compound, case, functional, remark, work function [eV]
FeBr2, sheet, DFT (LDA), -, 5.24
NbMoSe2Te2, ultrathin sheet, DFT-PBEsol, doubtful, 5.00
CuAlPBr, "sheet, -0.5% biaxial strain in its plane", DFT-PBE, doubtful, 4.42
vanadium disulfide (VS2), "ultrathin sheet, ΔL/L0 = +3% along the in-plane direction orthogonal to a shortest lattice vector, other dimensions clamped", DFT (LDA), -, 6.17
Ta4ReS10 (tantalum rhenium sulfide), ultrathin sheet, DFT-PBE, -, 5.69
TaMoTe4 (tantalum molybdenum telluride), "ultrathin sheet, +1% in-plane biaxial strain", DFT-PBEsol, -, 5.06
HfSeTe, ultrathin sheet, DFT-PBE, -, 4.87
CuSnO2 (copper tin oxide), "ultrathin sheet, -1.5% in-plane biaxial strain", DFT-PBEsol, doubtful, 4.91
NbSSe, "ultrathin sheet, uniaxial ΔL/L0 = +3% along the in-plane direction orthogonal to a shortest lattice vector", DFT-PBEsol, doubtful, 5.71
iron(II) selenide (FeSe), ultrathin sheet, DFT-HSE06, doubtful: this k-mesh is coarse for a metal, 4.53
CoCrS2Br2, "sheet, +1% biaxial strain in its plane", DFT-PBEsol, -, 5.77
TiSnSe4, sheet, DFT-PBEsol, -, 5.81
Hf3S2Se2Te2, "sheet, -0.5% biaxial strain in its plane", DFT-r2SCAN, -, 4.86
ferrous chloride (FeCl2), ultrathin sheet, DFT-r2SCAN, -, 5.37
HfTiSe10 (hafnium titanium selenide), ultrathin sheet, DFT (LDA), -, 4.96
Mo4SSeTe6, ultrathin sheet, r2SCAN+D3(BJ), doubtful, 4.86
TaSnTe4 (tantalum tin telluride), ultrathin sheet, DFT-PBE, -, 5.08
WVSe2Te2, "sheet, +6% uniaxial strain along a shortest lattice vector", r2SCAN+rVV10, doubtful, 4.97
Fe2AsCl, "ultrathin sheet, uniaxially strained by +0.8% along a shortest lattice vector", DFT-PBE, doubtful, 5.10
GeSc2Se2Te2, sheet, DFT-PBE, doubtful, 5.07
NbSe2, "sheet, +0.75% biaxial strain in its plane", DFT-r2SCAN, -, 5.73
Ni2SeTe, "ultrathin sheet, uniaxially strained by -1.2% along a shortest lattice vector", DFT-PBEsol, doubtful, 4.92
Ca2FeO3Cl, "ultrathin sheet, +2% in-plane biaxial strain", DFT-PBEsol, -, 4.80
LuNbSe4 (lutetium niobium selenide), "ultrathin sheet, uniaxial ΔL/L0 = +1.5% along the in-plane direction orthogonal to a shortest lattice vector", PW91, -, 5.76
V2MoReS8, "sheet, +1.5% uniaxial strain in its plane, at right angles to a shortest lattice vector", DFT-PBE, -, 5.79
HfVS4 (hafnium vanadium sulfide), "ultrathin sheet, +2% in-plane biaxial strain", RPBE, -, 6.08
HfSnSe4 (hafnium tin selenide), ultrathin sheet, DFT-PBE, -, 5.75
V3SnS8, sheet, optB86b-vdW, -, 5.79
Sn2TeSSe2, "sheet, -0.75% biaxial strain in its plane", HSEsol, doubtful, 5.33
RuOCl2, ultrathin sheet, DFT-PBE, -, 5.70
Hf2Ti2S4TeSe3, "ultrathin sheet, uniaxially strained by +1.5% along a shortest lattice vector, transverse dimensions unchanged", DFT-PBEsol, doubtful, 5.37
Nb4Te3SSe4, ultrathin sheet, DFT-PBEsol, doubtful, 4.92